Formula, Space group, Functional, E_f [eV per atom]
HfIrSi, Pnma, r2SCAN, -1.16